DFT results

| Compound | Symmetry | Theory | Remark | Mixing enthalpy (reference states: Ge and C, both in space group P63/mmc) [meV/atom] |
|---|---|---|---|---|
| monoclinic Ge3C5 | Cm | DFT (PBEsol) | doubtful: the cell and its end members may not have kept one structure | 701.6 |